BeZnHg₃Te₅ in Pm, -2% (001) biaxial strain by r²SCAN -> strain energy E_s 6.446 meV/atom, mean biaxial stress (tension positive) -1.641 GPa